DFT results

* orthorhombic KAuZrS3 (space group Cmcm): PBE harmonic average of the effective mass of holes over crystal directions 0.623 m0
* W2TiGeSi5 (space group I4mm), +3% biaxial strain in the (001) plane, other dimensions held: LDA density of states N(E) averaged over approximately EF ± 0.2 eV 0.261 states/eV per atom